Calculated properties

An O atom (in C5MoO5; bonded to C, and to Ni of the surface; one of 2 alike) of reacted Mo(CO)6 (split into C5MoO5 (on Ni) and CO (on Ni)) on uncovered (111) face of nickel (coverage 1.20 per nm²) was studied in PBEsol ΔSCF on r2SCAN+rVV10 geometries (remark: not checked against measurements; other products may be lower), where its O 1s XPS chemical shift (work function of the adsorbate-free surface added) from O bound to C in gas-phase molybdenum hexacarbonyl equals -3.43 eV.

An O atom (bonded to 2 Ga at 1.86 to 1.93 Å and 1 Hf at 2.09 Å; 2.9 Å from the defect's centre; 0.7 Å into the amorphous InGa3Zn2O8 from the interface) at a Ga vacancy with added 2 H (charge -1; 2.9 Å into the amorphous InGa3Zn2O8 from the interface) in a stack of HfO2 on InGa3Zn2O8 (both amorphous) was studied in r2SCAN ΔSCF on HSE06 geometries (remark: atoms' shifts narrowly missed their lab check; one small model of the interface; includes a wider rearrangement of the stack), where its O 1s binding energy shift with respect to the same atom without the defect equals 0.68 eV.

Within PBEsol ΔSCF on HSE06 geometries, an O atom (bonded to 2 Si at 1.61 to 1.67 Å with an angle of 135°; 3.3 Å from the defect's centre; 0.8 Å into the amorphous SiO2 from the interface) at a Si dangling bond (backed by three Si) (charge -1; 0.5 Å into the Si from the interface) in a stack of SiO2 on Si(001) under 1.5% biaxial compression (remark: atoms' shifts narrowly missed their lab check; one small model of the interface) is found to have an O 1s chemical shift from the average binding energy in the bulk-like region of the amorphous SiO2 in the absence of the defect of -1.61 eV, an O 1s initial-state shift with respect to the average binding energy in the interior of the amorphous SiO2 without the defect of -0.55 eV and a core-hole screening part of the oxygen 1s XPS peak shift from the mean position inside the defect-free amorphous SiO2 layer of -1.06 eV.

An O atom (bonded to 3 Al at 1.77 to 1.81 Å; 2.7 Å from the defect's centre; 1.1 Å into the amorphous Al2O3 from the interface) at an O vacancy (charge +2; 1.1 Å into the amorphous In3GaZn2O8 from the interface) in a stack of Al2O3 on In3GaZn2O8 (both amorphous) was studied in PBEsol ΔSCF on HSE06 geometries (remark: atoms' shifts narrowly missed their lab check; one small model of the interface; includes a wider rearrangement of the stack), where its O 1s binding energy shift with respect to the same atom without the defect equals 0.77 eV, its O 1s chemical shift due to initial-state effects, relative to the same atom in the defect-free system equals 0.75 eV and its final-state (screening) contribution to the O 1s binding energy shift relative to the same atom in the defect-free structure equals 0.02 eV.

An O atom (neighbours Ga at 1.83 Å (which has 4 O), Ga at 1.85 Å (4 O), Zn at 1.97 Å (4 O); 3.06 Å from the defect) at an O vacancy (charge +2; the missing O was bonded to 3 Ga; nearest metals Ga at 2.7 Å, Ga at 2.7 Å, Ga at 3.3 Å, Zn at 3.3 Å and Ga at 3.3 Å) in gallium zinc oxide (amorphous, 2 Ga per 1 Zn) was studied in r2SCAN ΔSCF (remark: not checked against measurements; a learned potential made the glass; without the cell's charged background, about 0.2 eV higher per unit of positive charge), where its O 1s core-level shift (CLS) from the mean O binding energy in the pristine film equals 0.45 eV.

Within r2SCAN ΔSCF on r2SCAN+rVV10 geometries, an O atom (bonded to O, and to Ga of the surface) of intact adsorbed O2 on clean GaN(10-10) surface (coverage 1.01 per nm²) (remark: not checked against measurements; less sure, as electrons probably drifted into a level that the hole pulls down) is found to have a ΔBE(O 1s) vs. gas-phase H2O (reference O bonded to 2 H) of -3.99 eV and a screening contribution to the O 1s binding energy shift with respect to O bound to 2 H atoms in gaseous H2O of -4.23 eV.

Within PBEsol ΔSCF on HSE06 geometries, an O atom (bonded to 1 Si at 1.63 Å and 1 Zr at 1.94 Å with an angle of 130°; 3.1 Å from the defect's centre; 2.2 Å into the amorphous SiO2 from the SiO2/Hf0.5Zr0.5O2 interface nearest the channel's lower face) at interstitial H (charge -1; 2.5 Å into the amorphous SiO2 from the SiO2/Hf0.5Zr0.5O2 interface nearest the channel's lower face) in a stack of Hf0.5Zr0.5O2/SiO2/Si(001) (remark: atoms' shifts narrowly missed their lab check; one small model of the interface; atoms move off their sites; a final state kept from drawing electrons into an empty level) is found to have an O 1s binding energy shift with respect to the same atom without the defect of 0.07 eV, an O 1s chemical shift due to initial-state effects, relative to the same atom in the defect-free system of 0.10 eV and a final-state (screening) contribution to the O 1s binding energy shift relative to the same atom in the defect-free structure of -0.03 eV.

Within r2SCAN ΔSCF, an O atom (neighbours Ga at 1.88 Å (which has 5 O), In at 2.06 Å (5 O), In at 2.29 Å (6 O), In at 2.39 Å (6 O); 2.56 Å from the defect) at interstitial H (charge -1; as H on metal; nearest metals In at 1.7 Å, Ga at 2.6 Å, In at 2.8 Å, In at 3.0 Å and In at 3.4 Å) in indium gallium oxide (amorphous, 2 In per 1 Ga) (remark: not checked against measurements; a learned potential made the glass; usually not the lowest form at this charge; includes a lasting rearrangement of the glass; without the cell's charged background, about 0.2 eV higher per unit of positive charge) is found to have an O 1s core-level shift (CLS) from the mean O binding energy in the pristine film of -0.04 eV.

An O atom (in C3H10AlN2O; bonded to C and Al; accepting 2 H bonds from N) of the adsorbed product of the step N-AlMe(OiPr)* + N2H4 → N-Al(OiPr)(NHNH2)* + CH4 (earlier: AlMe2(OiPr) monomer binds at N-H and loses Me as CH4) on AlN(10-10) with one NH2 on each surface Al atom and one H on each surface N atom (coverage 1.08 per nm²) was studied in HSE06 ΔSCF on r2SCAN+rVV10 geometries (remark: not checked against measurements; the product may have lower forms), where its O 1s XPS chemical shift vs. the O atom bonded to C and Al in gas-phase dimethylaluminium isopropoxide (DMAI) equals -1.62 eV.

Within HSE06 ΔSCF on r2SCAN+rVV10 geometries, an O atom (bonded to H and C; donating an H bond to O) of intact adsorbed tBuCOOH on hydroxylated monoclinic ZrO2 (-111) facet with 4.5 μ-OH groups per nm² (coverage 0.75 per nm²) (remark: not checked against measurements; at best metastable, as a reacted form is lower) is found to have a core-level O 1s binding-energy shift (relative to O bonded to H and C in gaseous tBuCOOH) of -1.66 eV.

An O atom (in C4H10AlO4; bonded to C and O; accepting an H bond from O) of the adsorbed product of the step O-AlMe(OiPr)* + O3 → O-Al(OiPr)(OOOMe)* (earlier: AlMe2(OiPr) monomer binds at O-H and loses Me as CH4) on hydroxylated α-Al2O3(0001) surface with 15.3 bridging OH groups per nm² (coverage 0.73 per nm²) was studied in r2SCAN ΔSCF on r2SCAN+rVV10 geometries (remark: not checked against measurements; the product may have lower forms; less sure, as electrons probably drifted into a level that the hole pulls down), where its O 1s core-level shift with respect to O bound to another O in gaseous O3 equals -4.12 eV and its ΔBE_final-state(O 1s) relative to O bonded to O in O3(g) equals -2.00 eV.

Within r2SCAN ΔSCF on r2SCAN+rVV10 geometries, an O atom (bonded to C and Si, and to Mo of the surface; one of 2 alike) of intact adsorbed (3-aminopropyl)triethoxysilane on uncovered (110) face of molybdenum (coverage 0.65 per nm²) (remark: not checked against measurements) is found to have a core-level O 1s binding-energy shift (relative to O bonded to C and Si in gaseous APTES, after adding the adsorbate-free surface's work function) of 0.39 eV, an initial-state part of the O 1s shift (relative to O bonded to C and Si in gaseous APTES, after adding the adsorbate-free surface's work function) of 2.94 eV and a final-state (screening) part of the O 1s shift (relative to O bonded to C and Si in gaseous APTES, after adding the adsorbate-free surface's work function) of -2.55 eV.